Simulation summary

Q: What does r²SCAN+rVV10 give for a surface O atom (bonded to 3 Zr, and to Zr of the adsorbate; 0.9 Å below the adsorbate-free surface's top heavy atom) beside the adsorbed product of the step O-H* + O-Zr(C5H5)(NMe2)2* → (O)2Zr(C5H5)(NMe2)* + HNMe2 (earlier: ZrCp(NMe2)3 binds at O-H and loses NMe2 as HNMe2) on hydroxylated monoclinic ZrO2(-111) surface (4.5 bridging OH/nm²) (at a coverage of 0.75/nm²) (remark: the product may have lower forms)?
A: The length of the shortest oxygen–zirconium bond is 2.12 Å, the longest O–Zr bond is 2.39 Å and the length of the O-Zr bond to the adsorbed species is 2.53 Å.

Q: What does r²SCAN give for an O atom (bonded to 1 In and 4 Zn; 3.35 Å from the defect) at two interstitial H from a split H2 (charge 0; as one H on metal and a hydroxyl; the metals nearest to either H are Zn at 1.6 Å, Zn at 2.3 Å, Zn at 2.4 Å, Zn at 2.4 Å and Zn at 2.6 Å) in a-In-Zn-O (cation ratio In:Zn = 1:3) (remark: not checked against measurements; a learned potential made the glass; with the core hole its sign may differ)?
A: The initial-state ΔBE(O 1s) vs. the O mean in the defect-free film is 0.25 eV and the initial-state O 1s core-level binding energy shift relative to the same atom in the defect-free structure is 0.08 eV.

Q: What does r²SCAN+rVV10 give for Sn2 cluster adsorbed on clean NiAl(110) (most stable of the structures adsorbed flat)?
A: The minimum Sn–Sn distance within the cluster is 3.40 Å, the shortest distance to a surface Ni atom is 2.64 Å, the overall charge state of the cluster from Bader charge analysis is 0.23 e, the total Hirshfeld spin moment of the cluster is 0.0 Bohr magnetons and the E_adh, frozen free-cluster reference (positive = bound) is 6.29 eV.

Q: What does r²SCAN+rVV10 give for the reaction Si-CH3 + CH3OH → Si-OCH3 + CH4 of one molecule with one Si-CH3 bond in porous organosilicate glass (SiCOH) with a CH3:Si ratio of 2:3 (Si27C18O45H54 model) (one representative 1.83 Å Si–C bond, first shell of attacked Si: 3 O + 1 C, of leaving C: 3 H + 1 Si at 110°, 110° and 112° from the bond, values for the reacted structure) (remark: the glass is a bond-switching model)?
A: The net atomic charge on the attacked Si (Bader) is 3.26 e and the Bader charge of the molecule-derived O is -1.39 e.

Task: estimate the HSE06 on r²SCAN geometries result for an ordered alloy with Sc on 1 of 8 Ga sites in gallium(III) nitride (GaN) [P63mc] (WZ structure, P3m1 Ga7ScN8 cell, charge state q = 0, tension ∥ [0001], other σij = 0) (remark: on a coarse k-mesh that may miss the band edges).
Answer: band gap at the r2SCAN peak stress (highest occupied to lowest unoccupied level, zero if the solute adds carriers) 2.10 eV

Task: estimate the HSE06//r²SCAN+rVV10 result for the removal of one surface atom as HfCl4(g) on amorphous HfO2 with a starting OH coverage of 6.7 nm⁻² and an adsorbed HCl loading of 6.7 nm⁻² (1.20 nm² surface cell) (remark: not checked against measurements; a rebuilt layer, which a real surface needn't reach; an upper bound; one patch of a glass that a learned potential made).
Answer: removal energy at the easiest site found, with any ligands taken from the surface 2.73 eV

Task: estimate the HSE06 on r²SCAN geometries result for an O atom (bonded to 2 In and 2 Zn; 2.90 Å from the defect) at an O vacancy holding one H (charge +1; as H on metal; the missing O was bonded to 4 Zn; nearest metals Zn at 1.9 Å, Zn at 1.9 Å, Zn at 2.1 Å, Zn at 2.6 Å and Zn at 3.2 Å) in a-In-Zn-O (cation ratio In:Zn = 1:5) (remark: such values missed their lab check; a learned potential made the glass).
Answer: ¹⁷O QCC (C_Q) -2.48 MHz

Q: What does rev-vdW-DF2 give for HCOOH adsorbed on Mo(110) precovered with 2.3 acac per nm² (1.75 nm² cell, acac: acetylacetonate) (remark: the layer has a lower arrangement that the search missed)?
A: The smallest bond length between O of the adsorbate and Mo of the surface is 2.15 Å, the smallest bond length between C of the adsorbate and Mo of the surface is 2.34 Å, the longest O-C bond length in the adsorbate is 1.46 Å, the C-H bond length of the adsorbed species is 1.10 Å and the O-H bond length of the adsorbed species is 0.98 Å.

Q: What does PBEsol on r²SCAN+rVV10 geometries give for a wurtzite ZnO (0001) slab model (space group P63mc, 6 cation layers, no substrate) ((2×2) surface cell of 36 Å², F⁻ added to the positive face and H⁺ to the negative face, 3 of each) (remark: not checked against measurements; unsure, as the film's gap is nearly or fully closed in r2SCAN+rVV10; includes the effect of the field from its faces' net charge; the bare film is only metastable)?
A: The formation energy per pair of surface charges from the clean film and HF (negative when energetically favoured) is -1.627 eV.

Q: What does HSE06-D3(BJ)//r²SCAN+rVV10 give for the reaction N-H* + SiH3(NsBu2) → N-SiH3* + HNsBu2 (first ligand exchange; NsBu2 = di-sec-butylamido) on β-Si3N4(0001) with NH2 at 6.0 × 10¹⁴ cm⁻² and NH at 6.0 × 10¹⁴ cm⁻² (1.50 nm² supercell) (remark: not checked against measurements)?
A: The adsorption energy prior to reaction (negative values indicate binding) is -0.69 eV, the energy of the separated products relative to the separated reactants is -0.51 eV, the energy change on going from infinitely separated reactants to surface-bound products, before any desorb is -0.76 eV and the desorption energy E_des of the gaseous product is 0.25 eV.

Q: What does r²SCAN+rVV10//rev-vdW-DF2 give for solid Os(C6H8)(C6H6) (C6H8 has SMILES C1=CCCC=C1) (molecular crystal, s.g. P212121, 4 f.u. per primitive cell, hypothetical, ruthenium-analogue packing) (remark: the same calculation in rev-vdW-DF2 missed its lab check on differences between like compounds; melting and decomposition are ignored)?
A: The decadic logarithm of the saturation pressure p_sat in Pa at 25 °C is -2.2, the decadic logarithm of the saturation pressure p_sat in Pa at 50 °C is -0.8, the decadic logarithm of the saturation pressure p_sat in Pa at 100 °C is 1.4, the decadic logarithm of the saturation pressure p_sat in Pa at 150 °C is 3.1 and the sublimation temperature at 1 Torr vapor pressure is 394 K.

Task: estimate the rev-vdW-DF2 result for Te adatom on a freestanding 2H-WSe2 monolayer (remark: not checked against measurements).
Answer: formation energy for q = 0 with μ_Te = E(bulk Te) 1.60 eV

Q: What does r²SCAN give for Sb hopping between interstitial positions in tantalum disilicide (TaSi2) [P6222] (remark: not checked against measurements)?
A: The migration barrier Em (∥ [001]) is 2.53 eV, the Em (3D) is 2.97 eV and the transition-state solution energy of Sb, highest saddle, vs. elemental bulk Sb is 8.40 eV.

Q: What does GGA-PBEsol give for the band of the O-H stretch of hydrogen-bonded OH bonded to two Al (the higher in wavenumber of 2 such; one mode per cell) at the reacting site after the step O-H* + HfCl4 → O-HfCl3* + HCl on amorphous Al2O3 with 7.2 OH per nm² (1.1 nm² cell) (remark: not checked against measurements; one small patch, and a learned potential made the glass; other bonds also changed, which the equation doesn't show; the product may have lower forms)?
A: The IIR per cell (E ⊥ surface) is 84 km/mol.

Task: estimate the HISS result for O interstitial near the amorphous HfO2/amorphous InGa3Zn2O8 interface (0.2 Å into the amorphous InGa3Zn2O8 from interface 1, bonded to 1 Hf + 1 O + 1 Zn at charge 0, bonded to 1 Hf + 1 In + 1 Zn at charge -2, Fermi level at the VBM of amorphous InGa3Zn2O8, against O2 molecules) (remark: one site in one model; not converged with the cell's size; not checked against measurements).
Answer: formation energy (q = 0) 0.96 eV

Task: estimate the binary-encounter-Bethe (BEB) theory on Hartree-Fock orbitals with an ωB97M-V threshold result for gaseous CHF2Br (name: bromodifluoromethane) (remark: this method missed its lab check).
Answer: maximum of the total ionization cross section σ_ion(E) for electron collisions 7.41 Å²

Q: What does r²SCAN give for a Ga atom (bonded to 4 O; 1.68 Å from the defect) at an O vacancy (charge +2; the missing O was bonded to 2 Ga and 2 Zn; nearest metals Ga at 1.7 Å, Zn at 2.1 Å, Ga at 2.5 Å, Zn at 2.7 Å and Ga at 3.1 Å) in InGaZnO4 (amorphous, low density, 4.75 g/cm³) (remark: not checked against measurements; a learned potential made the glass; includes a lasting rearrangement of the glass; without the cell's charged background, about 0.2 eV higher per unit of positive charge; with the core hole its sign may differ)?
A: The initial-state ΔBE(Ga 1s) vs. the Ga mean in the defect-free film is 0.56 eV and the initial-state Ga 1s core-level binding energy shift relative to the same atom in the defect-free structure is 0.40 eV.

Q: What does rev-vdW-DF2 give for the reaction Hf(CpH)(NH2)CpCl* → Hf(CpH)(NH2)(Cp)* + Cl* on Hf/N-terminated HfN(100) (remark: this method missed its lab check)?
A: The barrier height from the adsorbed reactant to the transition state is 0.32 eV.

Task: estimate the HSE06 result for Cr on Ti's site in tetragonal SrTiO3 [I4/mcm] (charge -1, spin 3/2, about C1 symmetry, nucleus: O with 1 Ti at 1.90 Å, 1 Cr at 1.97 Å and 3 Sr at 2.65 to 2.75 Å, 1.97 Å from the atom with the most spin, mean of 3 alike) (remark: some of the distortion may be the host's own; its structure isn't quite that of the measured centre).
Answer: principal component of A(¹⁷O) with the smallest absolute value 1.84 MHz, principal component of A(¹⁷O) with the second-largest magnitude 2.03 MHz, ¹⁷O A-tensor eigenvalue of largest magnitude 5.08 MHz and core spin-polarisation contribution to A_iso(¹⁷O) 0.25 MHz

Q: What does LDA + Kubo-Greenwood on PBEsol geometries give for the amorphous phase of Ti36Si24C40 (quenched from the liquid, stationary atoms) (remark: the same calculation in r2SCAN missed its lab check on glasses; glasses richer in Si come out far too low; some light atoms bonded to each other; not fully relaxed; a learned potential made the glass)?
A: The electrical resistivity in the T → 0 limit is 230 μΩ cm.

Task: estimate the B2GP-PLYP-D3(BJ)//ωB97X-D3(BJ) result for the gas-phase dissociation IrCp(vtms)(CO) → IrCp(vtms) + CO (vtms: vinyltrimethylsilane) (remark: not checked against measurements).
Answer: BDE(0 K) 2.39 eV

Task: estimate the r²SCAN+rVV10 result for an m-Hf0.5Zr0.5O2 (111) slab in vacuum (P21/c, 5 cation layers) (alternating Hf/Zr layers, 4 substitution(s) of 2 F for one O per 49 Å² cell on each side) (remark: not checked against measurements).
Answer: effective coordination number (ECoN) of cation layer 1, counted from the surface (average of the two surfaces) 6.25, effective coordination number (ECoN) of cation layer 2, counted from the surface (average of the two surfaces) 6.7 and effective coordination number (ECoN) of cation layer 3, counted from the surface (average of the two surfaces) 6.7

Q: What does optB86b-vdW on r²SCAN geometries give for vacancy-assisted Ti migration in vanadium mononitride (VN) [P-6m2] (on the V sublattice, in a pair with one V vacancy) (remark: the same calculation in r2SCAN missed its lab check)?
A: The Ea for diffusion at constant cv is 2.27 eV.

Task: estimate the HSE06-D3//r²SCAN+rVV10 result for MoO2Cl2 adsorbed on AlN(10-10), with one F on each top Al and one H on each top N (non-dissociative adsorption, θ = 1.08 nm⁻²) (remark: not checked against measurements).
Answer: E_ads (negative for stable adsorption) -0.99 eV

Q: What does B3LYP-D4/C-PCM give for the second transition state in the aqueous cleavage of the Si-Si bond of Si(OH)3-Si(SiH3)(GeH3)2 (a cluster model of SiGe) by HF2⁻ (3 further explicit waters, etchant at 1 mol/L, associative path; at this point: Si-Si breaks)?
A: The Si(central)–Si(leaving) bond length is 2.800 Å and the unsigned wavenumber of the imaginary mode is 50 cm⁻¹.

Task: estimate the LDA result for Zn-Ge co-doped wurtzite GaN with 25% Zn and 25% Ge on the cation sites (zero pressure, one Ga24Zn12Ge12N48 SQS) (remark: not checked against measurements).
Answer: kt2 (electromechanical coupling) 1.3 %

Q: What does ωB97M-V//ωB97X-D3(BJ) give for gaseous WCl5(NHtBu) (name: (tert-butylamido)pentachlorotungsten) (remark: not checked against measurements)?
A: The first vertical ionization energy is 9.81 eV.

Q: What does harmonic transition-state theory on r²SCAN+rVV10//rev-vdW-DF2 give for the reaction Si2H6* + Br* → SiH3SiH2* + HBr* on Si-terminated NbSi2(10-12) precovered with 6.5 Br per nm² (surface cell area 1.53 nm²) (remark: the same calculation in rev-vdW-DF2 missed its lab check on clean surfaces' barriers; the surface itself rearranges; the layer rearranges into a higher form than its reference, and a lower one may exist; an adsorbed state may be short-lived; the barrier may be too high, as the path starts above the reactants' lowest state)?
A: The log10 of the site-normalized backward rate constant in s⁻¹ at unit coverages, 300 °C is -4.5.

Q: What does binary-encounter-Bethe (BEB) theory on G0W0 levels//ωB97X-D3(BJ) give for gaseous styrene (remark: not checked against measurements)?
A: The total cross section for ionization by electron impact at 70 eV is 19.2 Å², the total cross section for ionization by electron impact at 100 eV is 18.6 Å², the total cross section for ionization by electron impact at 200 eV is 14.6 Å², the total cross section for ionization by electron impact at 500 eV is 8.47 Å² and the total cross section for ionization by electron impact at 1000 eV is 5.11 Å².

Q: What does HSE06 give for Bi on C's site in Si2CN4 [Aea2] (remark: this method missed its lab check on levels)?
A: The ZPL energy for electron capture by the 0 charge state is 3.54 eV, the lattice relaxation energy for electron capture by the 0 charge state is 0.71 eV, the average phonon energy for electron capture in charge state 0 is 92 meV, the lower limit on the Huang–Rhys factor for electron capture by a center of charge 0 is 7.7, the classical ΔEb for nonradiative electron capture at charge 0 is 2.83 eV and the peak photon energy emitted if electron capture by the 0 charge state is radiative is 2.83 eV.

Task: estimate the optB88-vdW//rev-vdW-DF2 result for atomic Ni adsorbed on Ni-terminated δ-Ni2Si(100) (axes b < a < c) precovered with 8.6 SiCl per nm² (surface cell area 1.05 nm²) (remark: the same calculation in rev-vdW-DF2 missed its lab check on clean surfaces; the layer rearranges into a lower form than its reference).
Answer: ΔE_form vs. Ni(s) -0.27 eV and shift in adsorption energy vs. the clean surface (positive if weaker) -0.29 eV

Task: estimate the RPBE//rev-vdW-DF2 result for the reaction Ir(CH2CHCH2)(CO)3(g) + 7/4 O2(g) → Ir(s) + CH2CCH2(g) + 3 CO2(g) + 1/2 H2O(g) (remark: this method missed its lab check, putting depositions too far uphill).
Answer: electronic contribution to the reaction energy -7.29 eV, ΔG at 200 °C with each gas at 1 bar -8.22 eV, ΔG at 300 °C with each gas at 1 bar -8.42 eV and ΔG at 400 °C with each gas at 1 bar -8.61 eV